DFT results

1. HfZrO4 in Pc, vacancy of O next to a vacancy of O, on the O site with 2 Hf + 1 Zr neighbours at a mean 2.11 Å and the O site with 2 Hf + 2 Zr neighbours at a mean 2.19 Å, net spin 0 μB at charge -2 and 1 μB at charge -3: HISS (remark: one charge is never the lowest (negative U)) generalized coordinate change ΔQ, charge states -2/-3 2.37 amu^½ Å, maximum atomic displacement between charge states -2 and -3 0.13 Å